Simulation summary

H2AlCoO4 [Cm] | LDA (remark: doubtful: it includes the strain energy of another functional's geometry) | energy of mixing ΔE_mix (reference states: HCoO2 and HAlO2, both in space group Cmc21) 6.539 meV/atom